DFT results

formula, space group, case, theory, remark, surface energy γ [J m⁻²]
LaBiSe3, P21/m, (012)-oriented surface, r2SCAN+D4, -, 0.40
AlSF, P42/mmc, (001)-oriented surface, DFT (r2SCAN), may be polar, 2.62